Simulation summary

At the r2SCAN+rVV10 level, the cesium sodium scandium phosphide Cs₂NaScP₂ (Ibam) (at 300 K) shows a median mean free path of heat-carrying phonons of 16 nm, a median group velocity vg of the heat carriers of 1.8 km/s and a τ_median of heat-conducting phonons of 11 ps. According to r2SCAN meta-GGA, C15 Cr₂Nb (at 600 K) has a median mean free path of heat-carrying phonons of 22 nm, a median group velocity vg of the heat carriers of 2.8 km/s and a τ_median of heat-conducting phonons of 8.6 ps. According to r2SCAN+rVV10, AsBr₃Ca₃ (Pm3̄m) (at 300 K) has a median mean free path of heat-carrying phonons of 5.9 nm, a median group velocity vg of the heat carriers of 2.1 km/s and a τ_median of heat-conducting phonons of 2.8 ps. According to r2SCAN+rVV10, ordered SrTe₀.₅Se₀.₅ (R3̄m) (at 600 K) has a median mean free path of heat-carrying phonons of 13 nm, a median group velocity vg of the heat carriers of 1.9 km/s and a τ_median of heat-conducting phonons of 6.0 ps. According to r2SCAN+U, the copper manganese chromium oxide CuMn₂CrO₆ (P1) (at 600 K) has a median mean free path of heat-carrying phonons of 21 nm, a median group velocity vg of the heat carriers of 3.8 km/s and a τ_median of heat-conducting phonons of 4.7 ps. At the r2SCAN+U level, MnO2 (P42/m) (at 300 K) shows a median mean free path of heat-carrying phonons of 93 nm, a median group velocity vg of the heat carriers of 4.0 km/s and a τ_median of heat-conducting phonons of 21 ps. According to r2SCAN+U, the magnesium indium chromium oxide MgInCrO₄ (P4₁22) (at 600 K) has a median mean free path of heat-carrying phonons of 120 nm, a median group velocity vg of the heat carriers of 3.5 km/s and a τ_median of heat-conducting phonons of 25 ps. According to r2SCAN+U, La2Ni2O5 (C2/c) (at 300 K) has a median mean free path of heat-carrying phonons of 20 nm, a median group velocity vg of the heat carriers of 2.7 km/s and a τ_median of heat-conducting phonons of 6.4 ps.